First-principles data

r2SCAN run on tetragonal Nb2Mn (I4/mcm) finished: lattice constant a = 6.200 Å, lattice constant c = 5.105 Å, density = 8.148 g/cm³, mean distance to the nearest neighbour = 2.620 Å, mean distance from Nb to its 15 nearest neighbours = 3.037 Å
HSE06 run on rhombohedral ordered PbS0.8Te0.2 (R-3m), -2% biaxial strain in the (11-20) plane finished: lattice constant a = 4.247 Å, lattice constant c = 51.56 Å, density = 7.853 g/cm³, mean distance to the nearest neighbour = 2.949 Å, shortest distance from Te to its first shell of neighbours = 3.161 Å, longest distance from Te to its first shell of neighbours = 3.187 Å
r²SCAN+D3(BJ) run on Hf2SnS2Se4 (P3m1) finished: lattice constant a = 3.729 Å, lattice constant c = 18.35 Å, density = 6.431 g/cm³, mean distance to the nearest neighbour = 2.626 Å, shortest distance from Se to its first shell of neighbours = 2.661 Å, longest distance from Se to its first shell of neighbours = 2.681 Å
r2SCAN run on In2Ga2Sb3As (P3m1), +1.5% biaxial strain in the (0001) plane finished: lattice constant a = 4.463 Å, lattice constant c = 14.47 Å, density = 5.384 g/cm³, mean distance to the nearest neighbour = 2.683 Å, shortest distance from Sb to its first shell of neighbours = 2.660 Å, longest distance from Sb to its first shell of neighbours = 2.840 Å
r2SCAN run on CaAl2Te4 (P4/nbm), +1% biaxial strain in the (001) plane finished: lattice constant a = 8.241 Å, lattice constant c = 6.708 Å, density = 4.406 g/cm³, mean distance to the nearest neighbour = 2.746 Å, shortest distance from Al to its first shell of neighbours = 2.621 Å, longest distance from Al to its first shell of neighbours = 2.651 Å
PBEsol run on tetragonal SrMgGaGe2 (I-4m2) finished: lattice constant a = 4.309 Å, lattice constant c = 11.83 Å, density = 4.944 g/cm³, mean distance to the nearest neighbour = 2.804 Å
r2SCAN run on rhombohedral In3Ga4As7 (R3m) finished: lattice constant a = 4.141 Å, lattice constant c = 71.26 Å, density = 5.403 g/cm³, mean distance to the nearest neighbour = 2.492 Å
r2SCAN run on hexagonal Ag5Sn (P-62m), -1% biaxial strain in the (0001) plane finished: lattice constant a = 5.056 Å, lattice constant c = 4.883 Å, density = 10.11 g/cm³, mean distance to the nearest neighbour = 2.913 Å, shortest distance from Ag to its first shell of neighbours = 2.907 Å, longest distance from Ag to its first shell of neighbours = 2.975 Å